According to HSE06 (relaxed in HSE06), O interstitial in amorphous In-Ga-O (In:Ga = 1:5) (at a site where it rests at charge 0 as a peroxide ion, with O bonded to Ga at 1.91 Å, Ga at 2.04 Å, and O bonded to Ga at 2.08 Å, Ga at 2.21 Å, Fermi level at the conduction band minimum, against ½O2) (remark: a learned potential made the glass; not checked against measurements, and a related check on crystals missed; one site in one model; includes a lasting rearrangement of the glass) has a charged-state formation energy (q = 0) of 0.69 eV, a charged-state formation energy (q = -1) of -0.20 eV and a charged-state formation energy (q = -2) of -1.79 eV. According to RPBE//rev-vdW-DF2, star-C4 adsorbed on Mo(110) (star-C4: three bare carbon atoms around a fourth) (remark: the same calculation in rev-vdW-DF2 missed its lab check) has an energy of formation from CH$_{4}$(g) and H$_{2}$(g) of 6.90 eV. According to rev-vdW-DF2, adsorbed AlI$_{2}$ on Al/Rh-terminated RhAl(110) (remark: this method missed its lab check; a pose with a barely broken bond is lower; some starts fell apart, so it may be short-lived) has an energy of formation from Al(s), HI(g) and H$_{2}$(g) of -4.06 eV. At the HISS level, an O vacancy holding two H in amorphous InGaZnO4 (mean over sites, Fermi level at the conduction band minimum, against ½O2 and ½H2) (remark: a learned potential made the glass; not checked against measurements; some of its traps are shallow in r2SCAN, and may ionise in a larger cell) shows a charged-state formation energy (q = 0) of 4.02 eV. According to r2SCAN+rVV10//rev-vdW-DF2, N* on Ir(111) with 13.6 pre-adsorbed F* per nm² (1.03 nm² cell) (remark: the same calculation in rev-vdW-DF2 missed its lab check on clean surfaces) has an energy of formation from NH$_{3}$(g) and H$_{2}$(g) of 1.72 eV and a change in E$_{ads}$ with respect to the pristine surface (positive = less strongly bound) of 1.20 eV. At the r2SCAN+rVV10//rev-vdW-DF2 level, adsorbed CH$_{3}$N on Al/Sc-terminated Al$_{3}$Sc(111) (remark: the same calculation in rev-vdW-DF2 missed its lab check) shows a formation energy referenced to gas-phase CH$_{4}$, NH$_{3}$ and H$_{2}$ of -0.22 eV. At the RPBE//rev-vdW-DF2 level, Ru(cyclo[C(CHCH3)CHCHCHCH])(EtCp) adsorbed on Al-terminated RuAl(100) (remark: the same calculation in rev-vdW-DF2 missed its lab check; a bond is so stretched that an adsorbate may be little more than its pieces) shows an energy of formation from Ru(s), CH$_{4}$(g) and H$_{2}$(g) of 16.37 eV. According to RPBE//rev-vdW-DF2, Mo(CO)3 adsorbed on tetragonal MoSi2(110) with mixed Mo/Si termination (remark: the same calculation in rev-vdW-DF2 missed its lab check) has a formation energy (reference phases: Mo(s), CH$_{4}$(g), H$_{2}$O(g), H$_{2}$(g)) of 5.34 eV. According to rev-vdW-DF2, Ta(CH$_{3}$NCH$_{2}$)(N(CH$_{3}$)$_{2}$) on Al$_{3}$Ta(110), Al termination (remark: this method missed its lab check) has a formation energy (reference phases: Ta(s), CH$_{4}$(g), NH$_{3}$(g), H$_{2}$(g)) of 2.64 eV. At the HSE06 level, an H2O impurity (one molecule, intact or as two OH) in amorphous 4:1:1 In-Ga-Zn oxide (at a site beside a void where it rests at charge 0 as two hydroxyls, with O bonded to In at 2.25 Å, In at 2.28 Å, In at 2.46 Å, and O bonded to In at 2.30 Å, In at 2.36 Å, In at 2.43 Å, In at 2.55 Å, Fermi level at the conduction band minimum, against water vapour) (remark: a learned potential made the glass; not checked against measurements, and a related check on crystals missed; without dispersion; one site in one model) shows a charged-state formation energy (q = 0) of -1.33 eV. According to RPBE//rev-vdW-DF2, WHOCl$_{3}$(ads) on W(110) (remark: the same calculation in rev-vdW-DF2 missed its lab check; some starts fell apart, so it may be short-lived) has a formation energy (reference phases: W(s), HCl(g), H$_{2}$O(g), H$_{2}$(g)) of -3.58 eV. According to r²SCAN, a substitutional H on an O site in amorphous indium zinc oxide (In/Zn = 5/1) (mean over sites, Fermi level at the conduction band minimum, against ½O2 and ½H2) (remark: a learned potential made the glass; not checked against measurements; some of its traps are shallow in r2SCAN, and may ionise in a larger cell) has a charged-state formation energy (q = -1) of 5.04 eV. According to r2SCAN+rVV10//rev-vdW-DF2, chain-C6 adsorbed on Ru(10-15) (chain-C6: a chain of bare carbon atoms) (remark: the same calculation in rev-vdW-DF2 missed its lab check) has an energy of formation from CH$_{4}$(g) and H$_{2}$(g) of 8.43 eV. According to HISS, near-interfacial H_i defect in an a-HfO$_{2}$/a-InGaZn$_{4}$O$_{7}$ stack (6.4 Å into the amorphous InGaZn4O7 from interface 2, bonded to 1 O at charge +1, bonded to 1 Ga at charge -1, Fermi level at the VBM of amorphous InGaZn4O7, against H2 molecules) (remark: one site in one model; not checked against measurements) has a ΔH$_{f}$ (q = +1) of -3.46 eV, a ΔH$_{f}$ (q = 0) of 2.69 eV and a ΔH$_{f}$ (q = -1) of 4.81 eV. According to optB88-vdW//rev-vdW-DF2, CH2CHCHC adsorbed on Co/Si-terminated CoSi(100) (remark: the same calculation in rev-vdW-DF2 missed its lab check) has an energy of formation from CH$_{4}$(g) and H$_{2}$(g) of 4.28 eV. At the rev-vdW-DF2 level, CHC(C)CHCHC adsorbed on Si-terminated NiSi2(111) (remark: this method missed its lab check; the surface itself rearranges) shows an energy of formation from CH$_{4}$(g) and H$_{2}$(g) of 8.89 eV.